Computed values

Crystal; Symmetry; System; Method; Remark; Result
ordered SbTe0.5Se0.5; R-3m, no. 166; -; SevenNet-0 (machine-learned potential); doubtful: it relaxed to a cell whose proportions differ from the given one's by over 8%; "C44 24.61 GPa; Poisson's ratio (Voigt–Reuss–Hill average) 0.416; longitudinal sound speed in the polycrystalline material 3.099 km/s; polycrystalline transverse sound velocity 1.175 km/s; θD from elastic constants 129.0 K"
TaNbO5; P2/m, no. 10; (001) in-plane biaxial strain of -0.75%; GGA-PBEsol; -; "distance from O to its farthest first-shell neighbor 2.127 Å; out-of-plane strain normal to (001) 0.963 %"